Calculated properties

PET-OMAD-S (machine-learned potential) run on Li6Cl5I in Cmmm finished: average volume per atom = 18.1 A^3/atom
DFT-PBE run on CdHg2Te3 in C2, -1.5% uniaxial deformation along [100] finished: average volume per atom = 34.3 A^3/atom